formula & symmetry & case & method & result \\
\hline
HfSiO4 & Cmmm & - & DFT (PBEsol) & longest distance from Si to its first shell of neighbours 1.877 Å \\
HfSn2SiO8 & Cmm2 & -0.75% uniaxial strain along [010] & DFT (PBEsol) & longest distance from Si to its first shell of neighbours 1.828 Å; mean transverse strain 0.073 % \\
NiRuSi2 & P2_1 & +1.6% (100) biaxial strain & DFT-LDA & longest distance from Si to its first shell of neighbours 2.949 Å; strain normal to the (100) plane -1.431 % \\
VTiTaHfSi8 & Cm & uniaxially strained by +1% along [010] & DFT (PBEsol) & longest distance from Si to its first shell of neighbours 2.860 Å; mean transverse strain -0.323 % \\
C54 titanium disilicide & - & uniaxially strained by +2.25% along [010] & DFT (PBEsol) & longest distance from Si to its first shell of neighbours 2.814 Å; mean transverse strain -0.132 % \\
PtIrGeSi & Pm & +1.5% (001) biaxial strain & DFT (PBE) & longest distance from Si to its first shell of neighbours 2.963 Å; strain normal to the (001) plane -1.441 % \\
ordered BaSi1.5Ge0.5 & Imm2 & - & DFT (PBEsol) & longest distance from Si to its first shell of neighbours 2.555 Å \\
PtPdSi2 & Pmn21 & +0.8% biaxial strain in the (100) plane & DFT (PBEsol) & longest distance from Si to its first shell of neighbours 2.827 Å; strain normal to the (100) plane -1.000 % \\
GeSi3 & Cm & +0.5% uniaxial strain along [100] & DFT (PBEsol) & longest distance from Si to its first shell of neighbours 2.421 Å; mean transverse strain -0.107 % \\
β-silicon tetrabromide & - & uniaxially strained by -0.75% along [001] & r2SCAN+D3(BJ) & longest distance from Si to its first shell of neighbours 2.196 Å \\
ordered TiSi0.5Ge0.5 & C2/m & -3.6% (001) biaxial strain & DFT (PBEsol) & longest distance from Si to its first shell of neighbours 3.173 Å; strain normal to the (001) plane 4.906 % \\
Ni3PtGeSi3 & Pm & -1.2% (001) biaxial strain & DFT (PBE) & longest distance from Si to its first shell of neighbours 2.701 Å; strain normal to the (001) plane 1.292 % \\